Simulation summary

At the PET-OMAD-S (machine-learned potential) level, the (0001) surface of hexagonal K3Bi (space group P63/mmc) (10.9 Å film) shows a surface energy γ of 0.17 J/m². According to optB88-vdW, CrIr5(110) (space group No. 123) (thickness t = 5.7 Å) (remark: doubtful: it includes the strain energy of another functional's geometry) has a surface energy γ of 3.43 J/m². At the DFT (PBEsol) level, SrAl2H2(11-20) (space group No. 164) (thickness t = 11.3 Å) shows a surface energy γ of 1.17 J/m². At the DFT-LDA level, Ta3In(110) (space group No. 123) (thickness t = 4.8 Å) (remark: doubtful: it includes the strain energy of another functional's geometry) shows a surface energy γ of 2.13 J/m². At the HSE03 level, NaCl-type CeO(001) (thickness t = 9.8 Å) (remark: doubtful: it includes the strain energy of another functional's geometry) shows a surface energy γ of 1.11 J/m². According to DFT (r2SCAN), Hf2Co6B(111) (space group No. 225) (thickness t = 4.3 Å) has a surface energy γ of 2.48 J/m². At the DFT (r2SCAN) level, Mg2ZnSi(010) (space group No. 38) (thickness t = 7.8 Å) shows a surface energy γ of 0.94 J/m². According to DFT (r2SCAN), Au5CuBi4(110) (space group No. 79) (thickness t = 18.2 Å) has a surface energy γ of 0.41 J/m².